| formula | symmetry | system | method | result |
|---|---|---|---|---|
| Cs3Cl2Br | P-3m1, No. 164 | - | r2SCAN+D3(BJ) | theoretical widest band gap in the vicinity of the Fermi level 5.079 eV; theoretical gap between the highest occupied and lowest unoccupied levels 5.079 eV |
| Hf6In5Sb | Cmmm, No. 65 | zinc atom occupying an indium lattice site (Zn(In)) (site 2 of 3), site fraction 1/15 | PBEsol | ΔE_sub 0.26 eV |